r2SCAN run on ZrOsP [Pnma] finished: mass per unit volume = 11.25 g/cm^3, E_compound − E_competing phases = 11 meV atom⁻¹, crystal binding energy relative to isolated atoms = 6.76 eV atom⁻¹, electronic DOS g(EF) = 0.53 per eV per atom
r2SCAN+rVV10 run on Cd2SbP2Br [C2/c, No. 15] finished: mass per unit volume = 5.18 g/cm^3, E_compound − E_competing phases = 31 meV atom⁻¹, crystal binding energy relative to isolated atoms = 2.68 eV atom⁻¹